- RbGeF$_5$ (P4/mmm, #123): HSE06 computed smallest direct gap 7.69 eV, computed fundamental gap including spin–orbit effects 7.69 eV
- KCuRuF$_6$ (C2, #5): HSE06 computed smallest direct gap 2.26 eV